First-principles data

1. amorphous InGaZnO4 (cooled at 270 K/ps), O atom (bonded to 1 In, 1 Ga and 2 Zn at 1.86 to 2.22 Å), defect-free, quenched sample 6: DFT (r2SCAN) (remark: such values missed their lab check; a learned potential made the glass) ¹⁷O C_Q 3.94 MHz, electric-field-gradient (EFG) asymmetry η 0.51
2. amorphous Ga-Zn oxide (Ga:Zn = 1:2), O atom (bonded to 2 Ga and 1 Zn at 1.82 to 1.98 Å) (the lower in coupling of 2 such), defect-free, quenched sample 1: HSE06 on r2SCAN geometries (remark: such values missed their lab check; a learned potential made the glass) ¹⁷O C_Q 4.78 MHz
3. amorphous In-Ga-Zn oxide (In:Ga:Zn = 1:1:2), O atom (bonded to 2 In and 2 Zn at 1.93 to 2.21 Å), defect-free, quenched sample 6: HSE06 on r2SCAN geometries (remark: such values missed their lab check; a learned potential made the glass) ¹⁷O C_Q -2.57 MHz
4. amorphous mixed oxide of indium, gallium and zinc in the atomic proportions 5:1:6, O atom (bonded to 4 In at 2.07 to 2.54 Å), no defects, quench #1: DFT (r2SCAN) (remark: such values missed their lab check; a learned potential made the glass) ¹⁷O C_Q 3.68 MHz, electric-field-gradient (EFG) asymmetry η 0.17
5. amorphous mixed oxide of indium, gallium and zinc in the atomic proportions 2:2:1, O atom (bonded to 1 In, 2 Ga and 1 Zn at 1.88 to 2.14 Å), no defects, quench #1: LAK on r2SCAN geometries (remark: such values missed their lab check; a learned potential made the glass) ¹⁷O C_Q 1.93 MHz
6. amorphous In-Ga-Zn oxide (In:Ga:Zn = 1:2:1), O atom (bonded to 3 Ga; 3.39 Å from the defect) at interstitial H (charge +1; as a hydroxyl; nearest metals Zn at 2.4 Å, Zn at 2.5 Å, Zn at 2.7 Å, Ga at 3.1 Å and Ga at 3.1 Å): LAK on r2SCAN geometries (remark: such values missed their lab check; a learned potential made the glass) ¹⁷O C_Q 5.13 MHz
7. amorphous mixed oxide of indium, gallium and zinc in the atomic proportions 4:2:3, O atom (bonded to 1 In, 1 Ga and 2 Zn; 2.48 Å from the defect) at an O vacancy holding two H (charge 0; as two H on metals; the missing O was bonded to 2 In and 2 Ga; nearest metals Ga at 1.7 Å, Ga at 2.2 Å, In at 2.4 Å, In at 2.4 Å and Zn at 3.6 Å): HSE06 on r2SCAN geometries (remark: such values missed their lab check; a learned potential made the glass) ¹⁷O C_Q 4.48 MHz
8. amorphous mixed oxide of indium, gallium and zinc in the atomic proportions 2:3:1, O atom (bonded to 2 In and 1 Ga; 2.84 Å from the defect) at interstitial H (charge -1; as H on metal; nearest metals In at 1.8 Å, In at 2.1 Å, Ga at 2.9 Å, In at 3.0 Å and Ga at 3.4 Å): HSE06 on r2SCAN geometries (remark: such values missed their lab check; a learned potential made the glass; usually not the lowest form at this charge; the sign means little, as η is near 1) ¹⁷O C_Q -4.21 MHz
9. amorphous mixed oxide of indium, gallium and zinc in the atomic proportions 1:3:2, O atom (neighbours Ga at 1.86 Å (which has 4 O), Ga at 1.99 Å (4 O), Zn at 2.00 Å (4 O), In at 2.38 Å (5 O); 2.38 Å from the defect) at an O vacancy holding one H (charge +1; as H on metal; the missing O was bonded to 2 In and 1 Ga; nearest metals Ga at 1.8 Å, In at 2.1 Å, In at 2.2 Å, Ga at 3.1 Å and Ga at 3.2 Å): LAK on r2SCAN geometries (remark: such values missed their lab check; a learned potential made the glass) ¹⁷O C_Q -2.79 MHz, electric-field-gradient (EFG) asymmetry η 0.50
10. amorphous mixed oxide of indium, gallium and zinc in the atomic proportions 5:1:3, O atom (bonded to 2 In and 2 Zn; 2.96 Å from the defect) at interstitial H (charge -1; as a hydroxyl; nearest metals Zn at 2.6 Å, In at 2.8 Å, In at 2.9 Å, In at 3.1 Å and In at 3.1 Å): DFT (r2SCAN) (remark: such values missed their lab check; a learned potential made the glass; metals trap two of the electrons, and in HSE06 such forms are almost never as stable as charge +1; includes a lasting rearrangement of the glass) ¹⁷O C_Q 2.63 MHz, electric-field-gradient (EFG) asymmetry η 0.40
11. amorphous In-Ga-Zn oxide (In:Ga:Zn = 4:1:1), O atom (bonded to 3 In and 1 Zn at 2.09 to 2.40 Å), defect-free, quenched sample 2: DFT (r2SCAN) (remark: such values missed their lab check; a learned potential made the glass) ¹⁷O C_Q 3.18 MHz, electric-field-gradient (EFG) asymmetry η 0.49
12. amorphous In-Ga-Zn oxide (In:Ga:Zn = 2:1:1), O atom (bonded to 2 In and 1 Ga at 1.80 to 2.14 Å), defect-free, quenched sample 2: r2SCAN with semicore states (remark: such values missed their lab check; a learned potential made the glass) ¹⁷O C_Q 4.74 MHz
13. non-crystalline Ga-Zn oxide of metal composition Ga:Zn = 5:1, O atom (bonded to 3 Ga; 3.55 Å from the defect) at interstitial H (charge +1; as a hydroxyl; nearest metals Ga at 2.4 Å, Zn at 2.4 Å, Ga at 2.6 Å, Ga at 3.1 Å and Ga at 3.2 Å): HSE06 on r2SCAN geometries (remark: such values missed their lab check; a learned potential made the glass) ¹⁷O C_Q 6.09 MHz
14. amorphous In-Ga-Zn oxide (In:Ga:Zn = 2:1:3), O atom (bonded to 1 In, 1 Ga and 2 Zn at 1.90 to 2.23 Å), defect-free, quenched sample 2: DFT (r2SCAN) (remark: such values missed their lab check; a learned potential made the glass) ¹⁷O C_Q 4.03 MHz, electric-field-gradient (EFG) asymmetry η 0.36
15. non-crystalline In-Ga oxide of metal composition In:Ga = 1:2, O atom (bonded to 1 In and 2 Ga at 1.86 to 2.14 Å), no defects, quench #2: HSE06 on r2SCAN geometries (remark: such values missed their lab check; a learned potential made the glass) ¹⁷O C_Q 3.35 MHz
16. amorphous mixed oxide of indium, gallium and zinc in the atomic proportions 3:1:1, O atom (bonded to 3 In; 3.49 Å from the defect) at interstitial H (charge -1; as H on metal; nearest metals In at 1.9 Å, In at 2.1 Å, In at 2.9 Å, In at 3.2 Å and In at 3.7 Å): HSE06 on r2SCAN geometries (remark: such values missed their lab check; a learned potential made the glass; usually not the lowest form at this charge; includes a lasting rearrangement of the glass) ¹⁷O C_Q 5.09 MHz
17. amorphous mixed oxide of indium, gallium and zinc in the atomic proportions 1:4:1, O atom (bonded to 2 Ga and 1 Zn; 3.47 Å from the defect) at an O vacancy holding one H (charge -1; as H on metal; the missing O was bonded to 3 Ga; nearest metals Ga at 1.8 Å, Ga at 2.2 Å, Ga at 2.4 Å, Ga at 2.8 Å and Zn at 3.2 Å): HSE06 on r2SCAN geometries (remark: such values missed their lab check; a learned potential made the glass; it may ionize in a larger cell; metals trap two of the electrons, and in HSE06 such forms are almost never as stable as charge +1) ¹⁷O C_Q 5.17 MHz
18. non-crystalline In-Ga oxide of metal composition In:Ga = 1:1, O atom (bonded to 1 In and 2 Ga; 2.96 Å from the defect) at interstitial H (charge -1; as H on metal; nearest metals Ga at 1.7 Å, In at 2.0 Å, Ga at 2.7 Å, In at 3.3 Å and In at 3.3 Å): HSE06 on r2SCAN geometries (remark: such values missed their lab check; a learned potential made the glass; usually not the lowest form at this charge) ¹⁷O C_Q 5.49 MHz
19. amorphous In-Ga-Zn oxide (In:Ga:Zn = 1:1:4), O atom (bonded to 1 Ga and 2 Zn; 2.79 Å from the defect) at an O vacancy holding one H (charge -1; as H on metal; the missing O was bonded to 2 Ga and 1 Zn; nearest metals Ga at 1.8 Å, Zn at 1.9 Å, Ga at 2.7 Å, Ga at 3.1 Å and Ga at 3.4 Å): LAK on r2SCAN geometries (remark: such values missed their lab check; a learned potential made the glass; it may ionize in a larger cell; metals trap two of the electrons, and in HSE06 such forms are almost never as stable as charge +1) ¹⁷O C_Q -3.75 MHz
20. Ga₂O₃ in the amorphous state, O atom (bonded to 3 Ga; 3.82 Å from the defect) at an O vacancy holding one H (charge -1; as H on metal; the missing O was bonded to 4 Ga; nearest metals Ga at 1.2 Å, Ga at 1.5 Å, Ga at 3.2 Å, Ga at 3.4 Å and Ga at 3.4 Å): LAK on r2SCAN geometries (remark: such values missed their lab check; a learned potential made the glass; metals trap two of the electrons, and in HSE06 such forms are almost never as stable as charge +1) ¹⁷O C_Q 5.31 MHz
21. non-crystalline Ga-Zn oxide of metal composition Ga:Zn = 1:1, O atom (bonded to 1 Ga and 3 Zn at 1.86 to 2.19 Å), no defects, quench #2: HSE06 on r2SCAN geometries (remark: such values missed their lab check; a learned potential made the glass) ¹⁷O C_Q 2.97 MHz
22. amorphous mixed oxide of indium, gallium and zinc in the atomic proportions 3:1:2, O atom (bonded to 3 In and 1 Ga; 3.84 Å from the defect) at interstitial H (charge -1; as a hydroxyl; nearest metals Zn at 2.2 Å, In at 2.4 Å, In at 2.6 Å, In at 2.7 Å and Ga at 3.0 Å): DFT (r2SCAN) (remark: such values missed their lab check; a learned potential made the glass; metals trap two of the electrons, and in HSE06 such forms are almost never as stable as charge +1) ¹⁷O C_Q -4.22 MHz, electric-field-gradient (EFG) asymmetry η 0.39
23. amorphous In-Ga-Zn oxide (In:Ga:Zn = 10:1:1), O atom (bonded to 3 In and 1 Zn; 3.27 Å from the defect) at an O vacancy holding one H (charge +1; as H on metal; the missing O was bonded to 4 In; nearest metals In at 2.2 Å, In at 2.2 Å, In at 2.3 Å, In at 2.3 Å and In at 3.4 Å): LAK on r2SCAN geometries (remark: such values missed their lab check; a learned potential made the glass) ¹⁷O C_Q 2.00 MHz
24. non-crystalline In-Zn oxide of metal composition In:Zn = 1:1, O atom (bonded to 4 In; 3.99 Å from the defect) at interstitial H (charge -1; as a hydroxyl; nearest metals In at 2.3 Å, In at 2.7 Å, Zn at 2.8 Å, In at 2.8 Å and Zn at 3.0 Å): LAK on r2SCAN geometries (remark: such values missed their lab check; a learned potential made the glass; it may ionize in a larger cell; metals trap two of the electrons, and in HSE06 such forms are almost never as stable as charge +1; includes a lasting rearrangement of the glass) ¹⁷O C_Q 2.44 MHz
25. amorphous Ga-Zn oxide (Ga:Zn = 1:5), O atom (bonded to 1 Ga and 2 Zn; to 1 Ga and 3 Zn without the defect; 3.82 Å from the defect) at interstitial H (charge +1; as a hydroxyl; nearest metals Zn at 2.3 Å, Zn at 2.4 Å, Zn at 2.5 Å, Zn at 2.7 Å and Zn at 2.7 Å): HSE06 on r2SCAN geometries (remark: such values missed their lab check; a learned potential made the glass; includes a lasting rearrangement of the glass) ¹⁷O C_Q 4.86 MHz